Calculations on an O atom (bonded to 4 In at 2.11 to 2.32 Å) in indium zinc oxide (amorphous, 2 In per 1 Zn) (defect-free, quenched sample 6) with LAK on r²SCAN geometries (remark: such values missed their lab check; a learned potential made the glass) yield a quadrupole coupling C_Q of ¹⁷O of 2.54 MHz.
Calculations on an O atom (neighbours Ga at 1.81 Å (which has 4 O), Ga at 1.85 Å (5 O), Zn at 1.95 Å (4 O); 3.09 Å from the defect) at an O vacancy holding one H (charge 0; as H on metal; the missing O was bonded to 2 Ga and 2 Zn; nearest metals Zn at 1.8 Å, Ga at 1.9 Å, Ga at 2.0 Å, Zn at 2.2 Å and Ga at 3.3 Å) in gallium zinc oxide (amorphous, 5 Ga per 1 Zn) with LAK on r²SCAN geometries (remark: a learned potential made the glass; it may ionize in a larger cell; this form is never the stable one in HSE06) yield a net s spin on the atom (in its PAW sphere) of 0.007 electrons and a net p spin on the atom (in its PAW sphere) of 0.054 electrons.
With DFT-PBEsol, we obtain for Cu diffusion along the coincidence interface of Ru(0001) with N-terminated WC-type TaN(0001) (matched at 16:13 surface cells, rotated by 13.9°, TaN strained by 2.2% and 2.2%) (remark: the same calculation in r2SCAN missed its lab check; an idealized interface; not relaxed in its magnetic state) an energy of the pair of substitutional Cu and a vacancy on Ru sites above the most stable state of Cu there of 0.74 eV.
With r²SCAN with semicore states, we obtain for an In atom (bonded to 4 O at 2.01 to 2.10 Å) in indium zinc oxide (amorphous, 1 In per 3 Zn) (defect-free, quenched sample 5) (remark: such values missed their lab check, which had only other elements; a learned potential made the glass) a quadrupole coupling C_Q of ¹¹⁵In of 306 MHz.
Calculations on C on the N site neighboring Ti on the Al site in AlN (charge 0, C3v symmetry) with RPBE at r²SCAN's lattice yield a bond length C-Ti (at the defect) of 1.903 Å.
Calculations on vacancy-mediated F diffusion on the O sublattice in rhombohedral perovskite AlLaO3 (path: the lowest for long-range travel, charge +3) with DFT-HSE06 (remark: the pair may not be bound; an unconfirmed saddle; not checked against measurements) yield a migration barrier of 0.69 eV.
With HISS, we obtain for a Ge dangling bond (backed by three Si) with added Cl near the interface of SiO2 on relaxed Si0.75Ge0.25(001) (0.6 Å into the Si0.75Ge0.25 from interface 2) (remark: one site in one model; the site was built around H, so may be tight; a lower structure may be missing; not checked against measurements) a passivation reaction energy (negative if exothermic) exchanging atoms with Cl2 molecules (Fermi level at mid-gap of Si0.75Ge0.25) of -1.93 eV and a passivation reaction energy (negative if exothermic) from HCl, releasing 1/2 H2 (Fermi level at mid-gap of Si0.75Ge0.25) of -0.91 eV.
Calculations on gaseous NbF4(OtBu) (name: (tert-butoxo)tetrafluoroniobium) with ωB97X-D3(BJ) yield a largest F-Nb-O angle of 113 degrees.
Calculations on an O atom (bonded to 3 Zn; 2.81 Å from the defect) at an O vacancy with two H 4.1 and 4.2 Å away (charge 0; as two H on metals; the missing O was bonded to 4 In; the metals nearest to the vacant site are In at 2.3 Å, In at 2.6 Å, In at 2.6 Å, In at 2.8 Å and Zn at 3.0 Å) in indium zinc oxide (amorphous, 1 In per 2 Zn) with DFT-r2SCAN (remark: not checked against measurements; a learned potential made the glass; with the core hole its sign may differ) yield an initial-state O 1s binding-energy shift (relative to its element's mean in the defect-free film) of -0.79 eV and an initial-state O 1s binding-energy shift (relative to the same atom without the defect) of -0.20 eV.
Calculations on the earliest first-order saddle point in the aqueous F⁻ cleavage of the Si-Si linkage of Si(SiH3)(OH)2-SiH3, a cluster representing silicon (2 further explicit waters, etchant at 1 mol/L, associative path; at this point: Si-F forms) with ωB97M-V/SMD//B3LYP-D4 yield a Si-Si Wiberg bond order (bond to the leaving group) of 0.93, an intrinsic atomic orbital charge on the central Si of 1.09 e, an intrinsic atomic orbital charge on the leaving Si of 0.34 e and a Si-F Wiberg bond order (forming bond) of 0.15.
With rev-vdW-DF2, we obtain for nickel incorporated at one Al lattice site 2.9 Å beneath the NiAl(100) surface (Al-terminated) a height of Ni above the clean surface's top atoms of -2.80 Å, a displacement of Ni from the lattice site of 0.05 Å, a distance from Ni to the nearest Al of 2.55 Å, a distance from Ni to the nearest Ni of 2.56 Å, a Bader charge of Ni of -0.32 e and a largest displacement of a host atom of 0.25 Å.
With HISS + one-dimensional multiphonon theory with HSE06 coupling, we obtain for a P antisite on the In site in InP (net spin 0 μB at charge +2 and 1 μB at charge +1) (remark: from an extrapolated curve; near or past the s-wave limit, so it only shows fast capture; depends on where the coupling is taken; such values missed their lab check badly, and real capture can be far faster) a direct multiphonon capture cross-section at 300 K (electron capture at charge +2) of 3.8e-13 cm².
With DFT-r2SCAN, we obtain for near-interfacial arsenic vacancy in the Al2O3/In0.5Ga0.5As(110) system (7.1 Å into the In0.5Ga0.5As from interface 1, the upper (110) face of In0.5Ga0.5As against Al2O3, at a site bonded to 2 Ga + 2 In) (remark: one site in one model; shallow levels aren't counted) a stable charge across the gap of In0.5Ga0.5As of 1 e.
Calculations on the gas-phase insertion Ta(CH3)3Cl2 + SiF2 → Ta(SiClF2)(CH3)3Cl with ωB97X-D3(BJ) yield a Ta-Cl distance (broken bond, in the product) of 3.57 Å, a Ta-Cl Mayer bond order (broken bond, in the product) of 0.09, a Ta-Si distance (new bond in the product) of 2.55 Å, a Ta-Si Mayer bond order (new bond in the product) of 0.98, a Si-Cl distance (new bond in the product) of 2.07 Å and a Si-Cl Mayer bond order (new bond in the product) of 1.10.
With transition-state theory on ωB97M-V//r²SCAN+rVV10, we obtain for the ligand transfer F* + SiF2Cl2 → Cl* + SiF3Cl, which hands Cl to a top Hf atom (originally bonded to 5 F and 3 O) on fluorinated m-HfO2(-111) with 18.3 F/nm² (1.31 nm² cell) (remark: r2SCAN+rVV10 missed its lab check on barriers; the barrier may be largely the molecule's release from another site; the products lie above the transition state; the starting site has a lower form; the surface is metastable, as it has a lower form) a log10 of the rate of crossing the barrier in s⁻¹ (from the gas at 1 Torr, per free site, 150 °C) of -6.8, a log10 of the rate of crossing the barrier in s⁻¹ (from the gas at 1 Torr, per free site, 250 °C) of -5.5, a log10 of the rate of crossing the barrier in s⁻¹ (from the gas at 1 Torr, per free site, 350 °C) of -4.6, a log10 of the rate constant of crossing the barrier in s⁻¹ (from the adsorbed state, 150 °C) of -1.2, a log10 of the rate constant of crossing the barrier in s⁻¹ (from the adsorbed state, 250 °C) of 1.2 and a log10 of the rate constant of crossing the barrier in s⁻¹ (from the adsorbed state, 350 °C) of 2.9.
Calculations on N on the Te site in Bi3SbTe6 in R-3m (an ordered alloy, on the 6c site with 3 Bi neighbours at a mean 3.07 Å) with DD-RSH-CAM (remark: a lower state may be missing; this method missed its lab check) yield a highest stable charge of 0.00 e and a lowest stable charge of -1 e.